Computed values

compound & system & theory & remark & result \\
\hline
bare Cu(110) & full inhibitor layer of aniline (bound by aniline → C6H6N* + ½ H2), 1.08 nm² cell, 3.7 molecules per nm² & RPBE//r2SCAN+rVV10 & r2SCAN+rVV10 missed its lab check on layers' densities and losses & mean ΔE_rxn per molecule 0.51 eV; reaction energy of putting back the most weakly held molecule 0.59 eV \\
S at the Σ7 (321)[-111] symmetric tilt grain boundary in fcc Rh & substituting for Rh 0.5 Å from the boundary plane, one solute atom per 0.81 nm² & r2SCAN meta-GGA & this method missed its lab check & segregation energy ΔE_seg from a bulk Rh substitutional site (negative if bound) -1.55 eV \\